With GGA-PBEsol, we obtain for the (100) surface of ScYSb (space group P4/nmm) (6.4 Å slab) a γ_surf of 1.3 J/m2. With PBEsol+DMFT, we obtain for LuCuCoP2 (space group F222) a maximum PM-phase persistent d-shell moment of 0.106 μ_B, a largest instantaneous d-electron local moment of 1.327 μ_B and a quasiparticle mass enhancement of 1.184. Calculations on H_i (q = 0) in WBe12 (space group I4/mmm) (supercell size: 52 atoms, chemical potential limit: W-rich) with HSE (remark: doubtful: it includes the strain energy of another functional's geometry) yield a defect formation energy of 1.1 eV. Calculations on AuZr4Ge (space group P4/mcc) with HSEsol yield a calculated electronic band gap of 0.0 eV. With r2SCAN+SOC, we obtain for AuMg2Ba (space group R3m) (remark: doubtful: it includes the strain energy of another functional's geometry) an E_f of -0.4 eV per atom. With LDA, we obtain for FePdNi2B2 (space group Fmm2) a calculated electronic band gap of 0.0 eV. With r²SCAN, we obtain for a (001)-cut slab of Sn6Fe4Y (≈9-Å-thick layer with the outermost Sn substituted by Pb, indices in the ordered crystal's lattice basis) a magnetic moment per atom of 0.8 Bohr magnetons per atom. Calculations on the (010) surface of InRh2Y2 (space group Immm) (8.7 Å slab) with GGA-PBEsol yield a γ_surf of 1.6 J/m2.